Simulation summary

hybrid DFT (HSE06) run on ordered PtTe₀.₂₅S₀.₇₅Se, 2D sheet (remark: doubtful: it includes the strain energy of another functional's geometry) finished: E_mix (reference: PtSSe and PtTeSe sheets of the same type) = -4.823 meV per atom
DFT (PBEsol) run on Pt3TeS2Se3, sheet (remark: doubtful: the cell and its end members may not have kept one structure) finished: E_mix (reference: PtSSe and PtTeSe sheets of the same type) = -6.187 meV per atom